First-principles data

With DFT-HSE06, we obtain for CuIr₃In₈ in Pm-3m, #221 an E_f of -0.22 eV atom⁻¹.